Simulation summary

WNb2Pt (Amm2) (keeping the WMo2Pt lattice) was studied in HSE, where its theoretical band gap equals 0.00 eV.

Within optPBE-vdW, NbV4Ir (F-43m) is found to have a density of states within about 0.2 eV of the Fermi level of 1.343 states/eV per atom.